First-principles data

| Crystal | Space group | Theory | Result |
|---|---|---|---|
| Ga₂Pt₄HfY | P6̄m2, #187 | DFT (r2SCAN) | electric field gradient V_zz at Y -5.34 ×10²¹ V/m²; (V_xx − V_yy)/V_zz at the Y site 0.00; electric field gradient V_zz at Hf -11.7 ×10²¹ V/m²; (V_xx − V_yy)/V_zz at the Hf site 0.00; size of the Hf NMR quadrupolar coupling C_Q 951 MHz; frequency of the uppermost Hf NQR line 204 MHz |
| Ir₆NbMg₅ | Immm, #71 | DFT (r2SCAN) | electric field gradient V_zz at Nb 0.81 ×10²¹ V/m²; (V_xx − V_yy)/V_zz at the Nb site 0.56; size of the Nb NMR quadrupolar coupling C_Q 6.25 MHz; frequency of the uppermost Nb NQR line 1.02 MHz |
| Sc3Cu | Cmcm | DFT (r2SCAN) | electric field gradient V_zz at Cu 5.25 ×10²¹ V/m²; (V_xx − V_yy)/V_zz at the Cu site 0.15; size of the Cu NMR quadrupolar coupling C_Q 27.9 MHz; frequency of the uppermost Cu NQR line 14.0 MHz |
| Li4CoO4 | P-1 | r²SCAN+U | electric field gradient V_zz at Co -5.51 ×10²¹ V/m²; (V_xx − V_yy)/V_zz at the Co site 0.36; size of the Co NMR quadrupolar coupling C_Q 55.9 MHz; frequency of the uppermost Co NQR line 11.8 MHz |
| HfTi3Nb2 | C2/m | DFT (r2SCAN) | electric field gradient V_zz at Hf -8.26 ×10²¹ V/m²; (V_xx − V_yy)/V_zz at the Hf site 0.87; size of the Hf NMR quadrupolar coupling C_Q 673 MHz; frequency of the uppermost Hf NQR line 132 MHz |
| Ru₂Si | I4/mmm, #139 | DFT (r2SCAN) | electric field gradient V_zz at Ru 3.32 ×10²¹ V/m²; (V_xx − V_yy)/V_zz at the Ru site 0.00; size of the Ru NMR quadrupolar coupling C_Q 36.9 MHz; frequency of the uppermost Ru NQR line 11.1 MHz; electric field gradient V_zz at Si -1.46 ×10²¹ V/m²; (V_xx − V_yy)/V_zz at the Si site 0.00 |
| InCuMg | P6̄2m, #189 | DFT (r2SCAN) | electric field gradient V_zz at Mg -0.28 ×10²¹ V/m²; (V_xx − V_yy)/V_zz at the Mg site 0.64; size of the Mg NMR quadrupolar coupling C_Q 1.34 MHz; frequency of the uppermost Mg NQR line 0.376 MHz; electric field gradient V_zz at In 9.00 ×10²¹ V/m²; (V_xx − V_yy)/V_zz at the In site 0.14 |
| RhYCa₃O₆ | R3̄c, #167 | DFT (r2SCAN) | electric field gradient V_zz at Rh 3.55 ×10²¹ V/m²; (V_xx − V_yy)/V_zz at the Rh site 0.00; electric field gradient V_zz at O 7.78 ×10²¹ V/m²; (V_xx − V_yy)/V_zz at the O site 0.26; size of the O NMR quadrupolar coupling C_Q 4.82 MHz; frequency of the uppermost O NQR line 1.43 MHz |
| Tl₃BBr₆ | Cmc2₁, #36 | r²SCAN+rVV10 | electric field gradient V_zz at B 0.174 ×10²¹ V/m²; (V_xx − V_yy)/V_zz at the B site 0.97; size of the B NMR quadrupolar coupling C_Q 0.171 MHz; frequency of the uppermost B NQR line 0.098 MHz |
| Zn₆Ca₂Sr | P6/mmm, #191 | DFT (r2SCAN) | electric field gradient V_zz at Sr -3.07 ×10²¹ V/m²; (V_xx − V_yy)/V_zz at the Sr site 0.00; size of the Sr NMR quadrupolar coupling C_Q 22.6 MHz; frequency of the uppermost Sr NQR line 3.77 MHz; electric field gradient V_zz at Ca -0.79 ×10²¹ V/m²; (V_xx − V_yy)/V_zz at the Ca site 0.00 |
| Pd4Cu | I4/mmm | DFT (r2SCAN) | electric field gradient V_zz at Cu -0.40 ×10²¹ V/m²; (V_xx − V_yy)/V_zz at the Cu site 0.00; size of the Cu NMR quadrupolar coupling C_Q 2.13 MHz; frequency of the uppermost Cu NQR line 1.07 MHz |
| Pr3CBr5 | P-1 | r²SCAN+rVV10 | electric field gradient V_zz at C -2.56 ×10²¹ V/m²; (V_xx − V_yy)/V_zz at the C site 0.01 |
| Ir₃CoV₄ | I4/mmm, #139 | DFT (r2SCAN) | electric field gradient V_zz at V 1.04 ×10²¹ V/m²; (V_xx − V_yy)/V_zz at the V site 0.79; size of the V NMR quadrupolar coupling C_Q 1.31 MHz; frequency of the uppermost V NQR line 0.263 MHz; electric field gradient V_zz at Co 1.47 ×10²¹ V/m²; (V_xx − V_yy)/V_zz at the Co site 0.44 |
| BiN₉ | P1̄, #2 | r²SCAN+rVV10 | electric field gradient V_zz at Bi -18.1 ×10²¹ V/m²; (V_xx − V_yy)/V_zz at the Bi site 0.73; size of the Bi NMR quadrupolar coupling C_Q 184 MHz; frequency of the uppermost Bi NQR line 29.4 MHz |
| Ta4Ni2C | Fd-3m | DFT (r2SCAN) | electric field gradient V_zz at Ni -4.68 ×10²¹ V/m²; (V_xx − V_yy)/V_zz at the Ni site 0.00; size of the Ni NMR quadrupolar coupling C_Q 18.3 MHz; frequency of the uppermost Ni NQR line 9.17 MHz; electric field gradient V_zz at C -0.11 ×10²¹ V/m²; (V_xx − V_yy)/V_zz at the C site 0.00 |
| Zn₃RuHf₄ | P4/mmm, #123 | DFT (r2SCAN) | electric field gradient V_zz at Ru -3.32 ×10²¹ V/m²; (V_xx − V_yy)/V_zz at the Ru site 0.00; size of the Ru NMR quadrupolar coupling C_Q 36.9 MHz; frequency of the uppermost Ru NQR line 11.1 MHz |
| K₃Te₂S | P6̄2m, #189 | r²SCAN+rVV10 | electric field gradient V_zz at Te 86.9 ×10²¹ V/m²; (V_xx − V_yy)/V_zz at the Te site 0.00; electric field gradient V_zz at S 28.8 ×10²¹ V/m²; (V_xx − V_yy)/V_zz at the S site 0.00; size of the S NMR quadrupolar coupling C_Q 48.3 MHz; frequency of the uppermost S NQR line 24.2 MHz |
| Ag₂Mg₉Ba₃ | Immm, #71 | DFT (r2SCAN) | electric field gradient V_zz at Ag 6.12 ×10²¹ V/m²; (V_xx − V_yy)/V_zz at the Ag site 0.86 |
| ZnPd₄Ca₂Ge₃ | P4̄m2, #115 | DFT (r2SCAN) | electric field gradient V_zz at Ca 0.54 ×10²¹ V/m²; (V_xx − V_yy)/V_zz at the Ca site 0.14; size of the Ca NMR quadrupolar coupling C_Q 0.531 MHz; frequency of the uppermost Ca NQR line 0.113 MHz; electric field gradient V_zz at Zn 1.86 ×10²¹ V/m²; (V_xx − V_yy)/V_zz at the Zn site 0.00 |
| Fe₈TaHf₃ | R3m, #160 | DFT (r2SCAN) | electric field gradient V_zz at Ta -1.42 ×10²¹ V/m²; (V_xx − V_yy)/V_zz at the Ta site 0.00; size of the Ta NMR quadrupolar coupling C_Q 108 MHz; frequency of the uppermost Ta NQR line 23.2 MHz |
| NaCd2GaF8 | Cmmm | DFT (r2SCAN) | electric field gradient V_zz at Na -2.00 ×10²¹ V/m²; (V_xx − V_yy)/V_zz at the Na site 0.76; size of the Na NMR quadrupolar coupling C_Q 5.03 MHz; frequency of the uppermost Na NQR line 2.75 MHz; electric field gradient V_zz at Cd -3.87 ×10²¹ V/m²; (V_xx − V_yy)/V_zz at the Cd site 0.25 |
| In₃CoSr₂ | P6₃/mmc, #194 | DFT (r2SCAN) | electric field gradient V_zz at Sr 3.26 ×10²¹ V/m²; (V_xx − V_yy)/V_zz at the Sr site 0.00; size of the Sr NMR quadrupolar coupling C_Q 24.0 MHz; frequency of the uppermost Sr NQR line 4.01 MHz; electric field gradient V_zz at Co -1.96 ×10²¹ V/m²; (V_xx − V_yy)/V_zz at the Co site 0.04 |
| C₈H₁₀ClN₃O | P1̄, #2 | r²SCAN+rVV10 | electric field gradient V_zz at O -14.5 ×10²¹ V/m²; (V_xx − V_yy)/V_zz at the O site 0.84; size of the O NMR quadrupolar coupling C_Q 8.95 MHz; frequency of the uppermost O NQR line 2.43 MHz; electric field gradient V_zz at Cl 2.87 ×10²¹ V/m²; (V_xx − V_yy)/V_zz at the Cl site 0.96 |
| Sn₂AuPdLa | P2₁/m, #11 | DFT (r2SCAN) | electric field gradient V_zz at La 3.40 ×10²¹ V/m²; (V_xx − V_yy)/V_zz at the La site 0.09; size of the La NMR quadrupolar coupling C_Q 16.9 MHz; frequency of the uppermost La NQR line 3.63 MHz; electric field gradient V_zz at Pd -1.06 ×10²¹ V/m²; (V_xx − V_yy)/V_zz at the Pd site 0.61 |